DFT results

the prereaction complex for gas-phase formation of MoO(NH2NH)F3 and HF from MoOF4 and N2H4 by protonolysis (calculated as a singlet) was studied in r2SCAN-D4//ωB97X-D3(BJ) (remark: not checked against measurements), where its enthalpy at 298 K with respect to the infinitely separated reactants equals -98.5 kJ mol⁻¹.